ordered SrZr$_{0.5}$Ti$_{0.5}$O$_3$ in Pm | r2SCANh | calculated minimum direct band gap 5.293 eV